We ran rVV10 on C14H8S2 in #14 (at 4 GPa) and found that its atomic volume is 9.2 Å³/atom.

When Ag2 B2 S2 Se1 Te1 in #5 is calculated with DD-RSH-CAM+SOC, the calculated bandgap is 2.13 eV.

We ran PET-OMAD-S (machine-learned potential) on Bi3 S2 Sb2 in #12 (remark: without LO-TO splitting) and found that its ω_max(Γ) is 237 cm-1.

We ran r2SCAN+D3(BJ) on C4 N5 O3 in #2 (at 4.5 GPa) and found that its atomic volume is 9.9 Å³/atom.

We ran rVV10 on Se3 Te1 V2 in #160 (on the lattice of Mo2Se3Te) and found that its magnetic moment is 0.31 μ_B/atom.

We ran PBEsol on Cu3 Ni1 Ru5 in #44 (+1% biaxial strain in the (001) plane, other dimensions held) and found that its calculated bandgap is 0.00 eV.

We ran PBEsol on Al1 Fe2 Ta1 in #123 and found that its C44 is 112.4 GPa, its Poisson's ratio (Voigt–Reuss–Hill average) is 0.266, its polycrystalline longitudinal sound velocity is 6.082 km/s, its vt (polycrystal) is 3.434 km/s and its elastic Debye temperature θD is 488.1 K.

When Na1 O1 Tl1 in #59 is calculated with r2SCAN, the E_f is -1.10 eV atom⁻¹.